First-principles data

compound	symmetry	system	method	result
intermetallic CaHf₃Pd₁₂	P4/mmm, #123	-	r2SCAN meta-GGA	N(E) within ~0.4 eV of E_F 0.242 states/eV per atom
half-Heusler LiGaSi	-	(110) facet, 22.6 Å film	HISS	VBM depth below vacuum 4.37 eV
intermetallic FeCo₄Pt₅	Pmmm, #47	(110) facet, 6.5 Å film	r2SCAN meta-GGA	surface energy γ 1.84 J m⁻²
Nb2Ru	-	(001) film, about 10 Å thick, with Ta for the outermost Nb	HSE06 hybrid DFT	N(E) within ~0.2 eV of E_F 1.111 states/eV per atom